DFT results

an In3Hf/a-ZrO2 gate stack was studied in r2SCAN meta-GGA (remark: a learned potential made the glass), where its vacuum WF of the gate electrode with the dielectric removed equals 3.90 eV and its unrelaxed W_sep equals 1.11 J m-2.
AlB2-type YSi2 (11-20)/fcc Rh (111) was studied in r2SCAN+rVV10, where its work per unit area to separate the interface into two free surfaces equals 4.05 J m-2, its shortest interatomic distance across the interface equals 2.29 angstrom and its work function of YSi2 minus that of Rh equals -1.39 eV.
tetragonal RbAgO (110) on a monoclinic Nb2O5 (100) substrate, fit 2 was studied in r2SCAN+rVV10 with HSE06 band edges, where its barrier height for holes going from RbAgO to Nb2O5 equals 0.448 eV and its barrier height for electrons going from Nb2O5 to RbAgO equals -0.778 eV.
tetragonal TlInTe2 (100) covered by fcc Al (111) was studied in r2SCAN+rVV10 with HSE06 band edges (remark: this method failed a lab check: a barrier's change between two metals on one substrate), where its n-type Schottky barrier equals -0.0100 eV and its p-type Schottky barrier equals 0.923 eV.
Within r2SCAN+rVV10, Fm-3m Pt(111) on R-3m B6As(10-11), fit 2 is found to have a shortest interatomic distance across the interface of 2.12 angstrom and an interface dipole Δ of -0.0297 eV.
cubic ScNiSb (110) covered by rhombohedral PdCoO2 (01-12) was studied in r2SCAN+rVV10 with HSE06 band edges (remark: this method failed a lab check: a barrier's change between two metals on one substrate), where its n-type Schottky barrier equals 0.387 eV and its p-type Schottky barrier equals -0.0268 eV.
Within r2SCAN+rVV10, hexagonal WN (0001)/β-ZrMo2O8 (20-1) (remark: this method failed a lab check: work of separation) is found to have a work per unit area to separate the interface into two free surfaces of 3.18 J m-2.
Within r2SCAN+rVV10 with HSE06 band edges, hexagonal InN (10-10) on a tetragonal BaTe2 (101) substrate is found to have a barrier height for holes going from InN to BaTe2 of -0.973 eV and a barrier height for electrons going from BaTe2 to InN of -1.37 eV.
orthorhombic SnS (100) on a rhombohedral KDyS2 (10-14) substrate, fit 2 was studied in r2SCAN+rVV10 with HSE06 band edges (remark: 4f levels left out), where its barrier height for holes going from SnS to KDyS2 equals 1.10 eV and its barrier height for electrons going from KDyS2 to SnS equals -0.828 eV.
a EuSi2/Si (110) stack was studied in r2SCAN with HSE06 band edges, where its n-type Schottky barrier equals 0.590 eV and its p-type Schottky barrier equals 0.529 eV.
Within r2SCAN+rVV10, orthorhombic TiSi (001)/tetragonal BaMoO4 (112), fit 2 (remark: this method failed a lab check: work of separation) is found to have a work per unit area to separate the interface into two free surfaces of 1.09 J m-2.
Within r2SCAN+rVV10 with HSE06 band edges, cubic MgSe2 (110) on a tetragonal CuInSe2 (101) substrate is found to have a barrier height for holes going from MgSe2 to CuInSe2 of -0.868 eV and a barrier height for electrons going from CuInSe2 to MgSe2 of 1.06 eV.
Fm-3m NdSe(100) on Pm-3m MgAu(110) was studied in r2SCAN+rVV10, where its work per unit area to separate the interface into two free surfaces equals 1.25 J m-2, its shortest interatomic distance across the interface equals 2.95 angstrom and its work function of NdSe minus that of MgAu equals -1.65 eV.
Within r2SCAN+rVV10, chalcopyrite-type CuPN2 (100)/rhombohedral Sb2Te3 (0001) is found to have a work per unit area to separate the interface into two free surfaces of 0.524 J m-2, a shortest interatomic distance across the interface of 2.58 angstrom and an interface dipole Δ of 0.326 eV.
B2AsP [I-42d] was studied in r2SCAN+rVV10, where its bulk modulus K equals 158 GPa.
I4/mmm MoSi2(001) on I4/mmm CaO2(001) was studied in r2SCAN+rVV10 with HSE06 band edges (remark: this method failed a lab check: a barrier's change between two metals on one substrate), where its n-type Schottky barrier equals 4.28 eV and its p-type Schottky barrier equals 0.834 eV.
When Pt on SrTiO3 is measured, the Schottky barrier for electrons is 1.1 eV. Within r2SCAN+rVV10 with HSE06 band edges, cubic SrTiO3 (110) covered by fcc Pt (110), fit 2 (remark: this method failed a lab check: a barrier's change between two metals on one substrate) is found to have an n-type Schottky barrier of 0.868 eV and a p-type Schottky barrier of 2.47 eV.
tetragonal BaTe2 (101)/cubic InP (110) was studied in r2SCAN+rVV10, where its work per unit area to separate the interface into two free surfaces equals 0.724 J m-2, its shortest interatomic distance across the interface equals 2.56 angstrom and its interface dipole Δ equals -0.667 eV.
Within r2SCAN+rVV10 with HSE06 band edges, tetragonal CuInS2 (101) covered by fcc Ag (110), fit 3 (remark: this method failed a lab check: a barrier's change between two metals on one substrate) is found to have an n-type Schottky barrier of 0.443 eV and a p-type Schottky barrier of 0.746 eV.
Within r2SCAN+rVV10, Ia-3 Dy2O3(110) on R3m GeTe(11-20) is found to have a work per unit area to separate the interface into two free surfaces of 0.842 J m-2, a shortest interatomic distance across the interface of 1.85 angstrom and an interface dipole Δ of -1.69 eV.
Within HSE06+SOC, the junction between AlAs and AlAs0.8125Sb0.1875, pseudomorphic on AlAs(001) is found to have a barrier height for electrons going from AlAs to AlAs0.8125Sb0.1875 of -0.0194 eV, a barrier height for holes going from AlAs to AlAs0.8125Sb0.1875 of -0.410 eV, a calculated Eg(AlAs) of 1.99 eV and a calculated Eg(AlAs0.8125Sb0.1875) of 1.56 eV.
Pm-3m NiAl(110) on Pm-3m LuMg(100) was studied in r2SCAN+rVV10, where its work per unit area to separate the interface into two free surfaces equals 2.84 J m-2, its shortest interatomic distance across the interface equals 2.58 angstrom and its work function of NiAl minus that of LuMg equals 1.62 eV.
Fddd SrN6(011) on Pm-3m BaSnO3(110) was studied in r2SCAN+rVV10 with HSE06 band edges, where its barrier height for holes going from SrN6 to BaSnO3 equals 0.279 eV and its barrier height for electrons going from BaSnO3 to SrN6 equals 2.61 eV.
the junction between CdSe and Zn0.5625Mg0.4375Te, pseudomorphic on ZnTe(001) was studied in HSE06+SOC, where its barrier height for electrons going from CdSe to Zn0.5625Mg0.4375Te equals 1.52 eV, its barrier height for holes going from CdSe to Zn0.5625Mg0.4375Te equals -0.560 eV, its calculated Eg(CdSe) equals 1.38 eV and its calculated Eg(Zn0.5625Mg0.4375Te) equals 2.35 eV.